Computed values

[rev-vdW-DF2] W-substitutional Co in freestanding ML 2H-WS2: stable defect charge q (EF = midgap) = 0.00 e